Calculations on the F dopant at the O site of amorphous Ga-Zn-O with cation ratio Ga:Zn = 5:1 (fluoride-type F with two Ga nearest neighbors (1.90, 1.96 Å), defect in the +1 state) with DFT-r2SCAN (remark: a learned potential made the glass) yield a harmonic frequency of the defect's highest localized mode with the host clamped of 469 cm^-1 and a q_Bader of that F of -0.78 e.
With DFT-r2SCAN, we obtain for interstitial chlorine in amorphous indium gallium zinc oxide (In:Ga:Zn = 1:2:1) (charge -1, as a chloride ion, with Cl bonded to In at 2.56 Å, In at 2.68 Å) (remark: a learned potential made the glass) a harmonic frequency of the defect's highest localized mode with the host clamped of 259 cm^-1 and a q_Bader of that Cl of -0.67 e.